Computed values

At the r2SCAN+rVV10 level, the reaction C2F3O2* + H* → CHF3 + CO2* at a full inhibitor layer of CF3COOH (bound by CF3COOH + NH2* → C2O2F3* + NH3; 3.4 per nm²) on amorphous Si3N4 with 4.3 NH2 and 4.3 NH per 100 Å² of surface (cell footprint 1.16 nm²) (remark: one patch of a glass that a learned potential made; the slab has a lower form) shows a dTS(H–C) of the bond formed in the reaction of 1.96 angstrom, a transition-state distance of the cleaved C-C bond of 2.39 angstrom, a dTS(N–H) of the bond cleaved in the reaction of 1.05 angstrom, a TS imaginary frequency (lower bound) of 467 cm-1 and a ZPE contribution to the barrier height of -0.14 eV.